Simulation summary

compound; space group; case; method; static dielectric constant κ; experiment
SiO2; I-42d; -; r2SCAN+D3(BJ)-ATM; 3.8; SiO2 (amorphous, fused quartz): static permittivity 3.9 (at 1 MHz)
Li2Ta2SeS3; P3m1; uniaxial strain ∥ [1-100]: +1.5%, transverse dimensions constant; r²SCAN; 14.5; -